First-principles data

Within rev-vdW-DF2, Ir(hfac)(CO)2 adsorbed on Ir(111) precovered with 15.5 Zn per nm² (1.61 nm² cell, hfac: hexafluoroacetylacetonate) is found to have a longest C-F bond length within the adsorbate of 1.37 Å.